Calculated properties

We ran RPBE on a silicon dopant on a boron site complexed with an oxygen dopant on a nitrogen site in h-boron nitride (at the measured lattice, charge -2, C1 symmetry) and found that its defect bond length d_O-B (shortest) is 1.363 Å.